Zn at the (10-11)[1-210] symmetric tilt grain boundary in hcp Ru, substituting for Ru, 7.6 solute atoms per nm²
functional: r2SCAN + Landauer transport
remark: this method missed its lab check on pure metals' clean boundaries; may not be converged
increase in resistance-area product over the clean boundary: 0.196 fΩ m²
ASR (area-specific resistance): 0.481 fΩ m²
average reflection probability R: 43.8 %
conductance per area from the Landauer formula: 0.9116 ×10¹⁵ S/m²

amorphous In-Ga-Zn oxide (In:Ga:Zn = 1:3:6), Zn atom (bonded to 4 O; to 5 O without the defect; 2.01 Å from the defect) at an O vacancy (charge +2; the missing O was bonded to 1 Ga and 3 Zn; nearest metals Zn at 2.0 Å, Zn at 2.5 Å, Zn at 2.7 Å, Ga at 2.8 Å and Ga at 3.1 Å)
functional: HSE06 on r2SCAN geometries
remark: such values missed their lab check; a learned potential made the glass; includes a lasting rearrangement of the glass
⁶⁷Zn quadrupole coupling constant (C_Q): -14.7 MHz

4H-SiC (P63mc), B on Si's site next to a vacancy of C, 4H polytype, charge -1, C1 symmetry
functional: RPBE at r2SCAN's lattice
average distance between the defect B atom and 3 neighboring C atoms: 1.633 Å

W(100) with one W atom 3.1 Å below the surface replaced by Cu
functional: RPBE on rescaled rev-vdW-DF2 geometries
remark: the same calculation in rev-vdW-DF2 missed its lab check on pure metals
ΔE_sub (Cu from Cu(s), W to W(s)): 1.51 eV
E_seg (vs. equivalent site 4.6 Å deep, negative when this site is preferred): -0.11 eV

amorphous InGaZnO4, O atom (bonded to 1 In and 3 Zn; 3.07 Å from the defect) at an O vacancy holding one H (charge +1; as H on metal; the missing O was bonded to 1 In, 1 Ga and 2 Zn; nearest metals Zn at 2.1 Å, Ga at 2.1 Å, In at 2.1 Å, Zn at 2.3 Å and Zn at 3.3 Å)
functional: DFT-r2SCAN
remark: not checked against measurements; a learned potential made the glass; without the cell's charged background, about 0.2 eV higher per unit of positive charge; with the core hole its sign may differ
initial-state contribution to the O 1s binding energy shift from the average over O atoms in the defect-free film: -0.06 eV
O 1s binding energy shift in the initial-state approximation, relative to the same atom without the defect: 0.03 eV

ZrO2 in the polar orthorhombic Pca2_1 structure doped with Ge at 6.25% of cation sites and containing uncompensated O vacancies at 3.12% of O sites, stress-free, one quasi-random Zr30Ge2O62 cell, single domain, axis 1 the long one and 3 along the polarization as counted from fluorite
functional: DFT-r2SCAN
remark: not checked against measurements
e31 piezoelectric coefficient: -1.95 C/m2
e32 piezoelectric coefficient: -1.91 C/m2
e15 piezoelectric coefficient: -0.39 C/m2
e24 piezoelectric coefficient: 0.64 C/m2

TiN (Fm-3m), Pt migration by the interstitial mechanism
functional: RPBE on r2SCAN geometries
remark: not checked against measurements
E_m (3D): 0.63 eV
solution energy at the highest saddle point, relative to bulk Pt: 10.84 eV
E_int − E_min, with E_int for the true interstitial and E_min for the lowest-energy form, on a host site: 0.29 eV
diffusion barrier between interstitial sites, excluding paths that rest on a host atom's site: 0.33 eV

CH3-functionalized a-SiO2 with 4.1 Si-CH3 sites per nm², Hf atom (bonded to 4 O, and to O of the surface) of intact adsorbed Hf(OMe)4, coverage 0.69 per nm²
functional: HSE06 ΔSCF on r2SCAN+rVV10 geometries
remark: its lab check passed, but had no case like this; one small patch, and a learned potential made the glass; its calibration, in a metal, may not carry over; less sure for a transition metal in a compound
Hf 4f7/2 binding energy (referenced to the vacuum level of the adsorbate-free surface, calibrated to one measured line): 21.50 eV

Si(100)-(2×1) with one OH and one H coadsorbed on each dimer in a non-alternating arrangement along the row, surface O atom (bonded to H and Si, and to Al of the adsorbate; 0.1 Å above the adsorbate-free surface's top heavy atom) beside reacted AlMe3 (split into C2H7AlO (with OH from the slab, on O) and CH3 (on Si)), coverage 0.85 per nm²
functional: PBEsol ΔSCF on r2SCAN+rVV10 geometries
remark: its lab check passed, but had no case like this; other products may be lower
O 1s binding energy (referenced to the vacuum level of the adsorbate-free surface, calibrated to one measured line): 537.92 eV

rutile tin(IV) oxide (P4_2/mnm, No. 136), Cd_{Sn}
functional: DFT-HSE06
distance between Cd and its nearest neighbor O in the 0 charge state: 2.12 Å
distance of the Cd atom from the lattice site, charge 0: 0.00 Å
distance between Cd and its nearest neighbor O in the -1 charge state: 2.15 Å
distance of the Cd atom from the lattice site, charge -1: 0.00 Å
distance between Cd and its nearest neighbor O in the -2 charge state: 2.19 Å
distance of the Cd atom from the lattice site, charge -2: 0.00 Å

ZrSiO4 (I41/amd), N on O's site, charge 0, spin 1/2, about Cs symmetry, nucleus: Zr with 7 O at 2.12 to 2.30 Å and 1 N at 2.19 Å, 2.19 Å from the atom with the most spin
functional: DD-PBE0 on HSE06 geometries
remark: the isotropic part is numerically unsure by about 3 MHz; the isotropic part lacks core polarization
isotropic component of the ⁹¹Zr hyperfine tensor: 14.0 MHz

the gas-phase oxidative addition Rh(Me-amd)(CO) + HCl → RhH(Me-amd)Cl(CO), Me-amd: N,N'-dimethylacetamidinate
functional: PBE0-D3(BJ)//ωB97X-D3(BJ)
remark: the same calculation in ωB97M-V missed its lab check on transition metals' reaction enthalpies
ΔH_rxn at 298 K: -139.2 kJ mol⁻¹

rs-GaN with 33.3 cation% Lu, stress-free, one quasi-random Ga32Lu16N48 cell
functional: HSE06 on r2SCAN+rVV10 geometries
remark: this method missed its lab check
computed VBM–CBM gap (counting any defect levels): 2.80 eV

W(001)/orthorhombic Hf0.5Zr0.5O2/W(001) stack with 6.0 extra O atoms per nm², W atom (bonded to 13 W at 2.68 to 3.38 Å; 1.6 Å into the electrode from the electrode's outer plane that the polarization points away from) in a stack
functional: r2SCAN ΔSCF
remark: atoms' shifts narrowly missed their lab check; one small model of the interface; the stack has a lower, rebuilt form
W 4f7/2 core-electron binding energy (CEBE) from the Fermi level, with one-line calibration to experiment: 30.87 eV
relative W 4f binding energy (mean line inside the electrode set to zero): -0.11 eV

hexagonal lanthanum sesquioxide, substitutional vanadium impurity at the La site, in its lowest form at each charge
functional: DFT-r2SCAN
remark: not checked against measurements
V_rel (q = 0): -4.3 Å^3

Al2O3 on In-terminated InAs(001), O atom (bonded to 1 Al at 1.76 Å and 2 In at 2.10 to 2.23 Å; 0.1 Å into the amorphous Al2O3 from the interface) in a stack
functional: r2SCAN ΔSCF on HSE06 geometries
remark: atoms' shifts narrowly missed their lab check; one small model of the interface
ΔBE(O 1s) vs. the amorphous Al2O3 interior mean: -0.94 eV

single Cu adatom at a B-type step on Cu(111) with 50% Sn in the edge row, at every other site
functional: DFT-PBEsol
remark: the same calculation in r2SCAN+rVV10 missed its lab check on barriers; the adatom is metastable, as it's lower once it enters or rearranges the surface; the added element's arrangement is assumed
hop barrier on the terrace at the top of the step: 0.075 eV
ledge diffusion barrier, hopping at the foot of the step: 0.378 eV
energy barrier for an adatom at the upper step edge to hop down to the lower terrace: 0.644 eV
E_ES (hopping), descent saddle relative to terrace saddle: 0.621 eV
interlayer diffusion barrier by the exchange (push-out) mechanism, from the upper step edge: 0.066 eV
E_ES (exchange), descent saddle relative to terrace saddle: 0.043 eV

non-crystalline In–Ga–Zn oxide with [In]:[Ga]:[Zn] = 10:1:1, O atom (neighbours Zn at 2.00 Å (which has 4 O), Zn at 2.08 Å (5 O), In at 2.11 Å (4 O), In at 2.15 Å (4 O); 2.41 Å from the defect) at an O vacancy holding one H (charge +1; as H on metal; the missing O was bonded to 4 In; nearest metals In at 2.2 Å, In at 2.2 Å, In at 2.5 Å, In at 3.1 Å and Zn at 3.4 Å)
functional: DFT-r2SCAN
remark: such values missed their lab check; a learned potential made the glass
¹⁷O quadrupolar coupling constant C_Q: 2.12 MHz
quadrupole asymmetry parameter η: 0.49

cubic scandium sesquioxide (Ia-3, No. 206), H_{O}
functional: G0W0 from r2SCAN + r2SCAN relaxation energies
remark: the host's gap may be too narrow; the carriers probably lie mostly on the host's atoms; a doubtful quasiparticle; not converged with the cell's size; not checked against measurements
(0/-) CTL above the VBM: 5.69 eV

HfO2:Sn (Pca2₁, Sn on 25% of cation sites), stress-free, one quasi-random Hf24Sn8O64 cell
functional: DFT-PBEsol
remark: not checked against measurements
direction-averaged optical permittivity: 5.14

uncovered (111) face of CoSi2 with a terminal silicon–cobalt–silicon trilayer, O atom (in C3H5O; bonded to C, and to Si of the surface) of reacted EtCOOH (split into C3H5O (on Co and Si) and OH (on Si)), coverage 0.91 per nm²
functional: r2SCAN+rVV10
remark: other products may be lower
oxygen–carbon bond length: 1.32 Å
distance from adsorbate O to the bonded surface Si atom: 1.75 Å
height above the topmost non-hydrogen atom of the adsorbate-free surface: 1.6 Å

gaseous Fe(hfac)2, hfac: hexafluoroacetylacetonato
functional: PBE0-D3(BJ)
dipole moment μ: 0.00 D
E_HOMO: -7.27 eV
computed H-L gap: 4.06 eV
E_ZPE: 354.3 kJ mol⁻¹
standard molar entropy at 298 K: 727 J/(mol K)
wavenumber of the strongest IR-active mode in the harmonic approximation: 1242 cm^-1

gaseous CF2ClI, name: chlorodifluoroiodomethane
functional: r2SCAN-D4//ωB97X-D3(BJ)
remark: not checked against measurements
electron affinity (vertical): 0.36 eV
AEA: 1.65 eV
anion VDE: 2.74 eV

surface-bound N(CH3)3 on the (0001) facet of cobalt, 0.85 nm² cell
functional: optB88-vdW//rev-vdW-DF2
remark: not checked against measurements
average adsorption energy per adsorbate at a coverage of 1.2 nm⁻² (negative if bound): -1.09 eV
average adsorption energy per adsorbate at a coverage of 2.4 nm⁻² (negative if bound): -0.90 eV

interstitial H near the Si0.5Ge0.5/Si(001) heterointerface, Si0.5Ge0.5 coherent with the Si substrate, 1.4 Å into the Si0.5Ge0.5 from interface 1, bonded to 1 Ge + 1 Si at charge +1, bonded to 1 Si at charge -1
functional: DFT-r2SCAN
remark: one site in one model; shallow levels aren't counted; its depth differs with its charge
most stable defect charge state with the Fermi energy at the valence-band maximum of Si0.5Ge0.5: 1 e
favored charge state under n-type-limit conditions, E_F = E_C of Si0.5Ge0.5: -1 e

perovskite KNbO3, (001) film at -1% biaxial strain, space group Cm
functional: HSE06 on r2SCAN+rVV10 geometries
remark: not checked against measurements; functionals give different space groups
computed VBM–CBM gap: 3.19 eV

slab model of the tetragonal Hf0.5Zr0.5O2 (110) surface (P42/nmc, free-standing, 6 cation layers), indexed on a 3.6 × 3.6 × 5.2 Å cell, Hf and Zr in alternate planes, with 1 NH3 taken up on each face per 26 Å² cell
functional: LDA on r2SCAN+rVV10 geometries
remark: not checked against measurements; it may have no barrier to the lower form; sensitive to the arrangement of H; only metastable
magnitude of the vacuum potential step across the slab: 0.00 eV

wurtzite AlN(0001) film sandwiched between N-terminated TiN(111) electrodes under short-circuit conditions, 8 cation planes thick, rock-salt TiN strained to fit the film, abrupt single-domain model
functional: TASK on r2SCAN+rVV10 geometries
remark: the same calculation in r2SCAN+rVV10 missed its lab check; an electrode reconstructed; sensitive to the k-mesh; includes any change in the interface's bonding
change in electron barrier height on polarisation reversal (pointing away from the electrode minus towards it): -0.52 eV

pristine NbN(100), recoil ejection of N from the surface, kick along the outward normal to the N atom, which has 5 N-Nb bonds to the surface and is outermost, 0.78 nm² cell at 0 K, one trajectory after a recoil of 7.93 eV
functional: r2SCAN molecular dynamics
potential energy change ΔV at 5.23 fs along the trajectory: 0.75 eV
potential energy change ΔV at 10.97 fs along the trajectory: 2.63 eV
potential energy change ΔV at 16.76 fs along the trajectory: 4.56 eV
potential energy change ΔV at 26.43 fs along the trajectory: 6.22 eV
potential energy change ΔV at 40.92 fs along the trajectory: 7.04 eV
potential energy change ΔV at 57.76 fs along the trajectory: 7.30 eV

Al-doped 4H-SiC (P6₃mc, 3.0×10²¹ cm⁻³, 6.25% of Si sites substituted), periodic array of neutral dopants, site beside 4 C (hexagonal), at the undoped r2SCAN lattice, site symmetry 3m, no spin-orbit coupling
functional: TASK on r2SCAN geometries
remark: the same calculation in HSE06 missed its lab check; another form is close in energy, and other methods may prefer it
optical mass for E ∥ c in the rigid-band model of the undoped crystal at matched hole density: 1.02 m_0
optical (conductivity) effective mass of holes normal to the c axis (undoped host, RBA, same carrier density): 1.11 m_0

180° domain boundary on (11-20) in wurtzite Al0.500Mg0.250Ti0.250N, the armchair inversion boundary, one random arrangement of 240 sites
functional: r2SCAN on r2SCAN+rVV10 geometries
remark: not checked against measurements
domain-wall energy: 206 mJ/m²
mean ΔE_DW,mig (flat wall, single step): 155 mJ/m²

the reaction 3 Ir(CH2CHCH2)(CO)3(g) + 5/2 Si2H6(g) → Ir3Si5(s) + 3 CH3CHCH2(g) + 9 CO(g) + 6 H2(g)
functional: CCSD(T) with measured sublimation enthalpies and rev-vdW-DF2's formation energy of the solid
reaction enthalpy ΔH at T = 298 K: -4.38 eV